Simulation summary

r²SCAN run on CdMo6Se8 (space group R-3, #148) finished: spectral position of the reflectivity minimum = 470 nm, dip reflectivity R_dip = 37 %
r²SCAN run on Ir2Se2Y7 (space group Imm2, #44) finished: spectral position of the reflectivity minimum = 490 nm, dip reflectivity R_dip = 34 %
r2SCAN+rVV10 run on Ba2LaS4Y (space group P2/m, #10) finished: spectral position of the reflectivity minimum = 510 nm, dip reflectivity R_dip = 4 %
r²SCAN run on Y5CSe4 (space group I4/m) finished: spectral position of the reflectivity minimum = 580 nm, dip reflectivity R_dip = 11 %
r²SCAN run on Ti2V2Co (space group I4/mmm) finished: spectral position of the reflectivity minimum = 410 nm, dip reflectivity R_dip = 51 %
r²SCAN run on CuHfTi (space group I4mm, #107) finished: spectral position of the reflectivity minimum = 700 nm, dip reflectivity R_dip = 54 %
r²SCAN run on CuIn2Ga8 (space group P4/mmm) finished: spectral position of the reflectivity minimum = 510 nm, dip reflectivity R_dip = 81 %
r²SCAN run on GaMgRhSc (space group F-43m, #216) finished: spectral position of the reflectivity minimum = 600 nm, dip reflectivity R_dip = 33 %
r²SCAN run on AlCu2Hf2InPt2 (space group P-4m2, #115) finished: spectral position of the reflectivity minimum = 440 nm, dip reflectivity R_dip = 39 %
r²SCAN run on MgHf2 (space group I4/mmm) finished: spectral position of the reflectivity minimum = 430 nm, dip reflectivity R_dip = 52 %
r²SCAN run on Sc2Zn3Zr (space group P4/mmm, #123) finished: spectral position of the reflectivity minimum = 460 nm, dip reflectivity R_dip = 48 %
r²SCAN run on InLaY2 (space group P4/mmm, #123) finished: spectral position of the reflectivity minimum = 610 nm, dip reflectivity R_dip = 53 %